Computed values

Q: What does PBE0 give for LiLa2RuO6 (space group P21/c, monoclinic)?
A: The bandgap calculated with the PBE0 hybrid functional is 3.30 eV.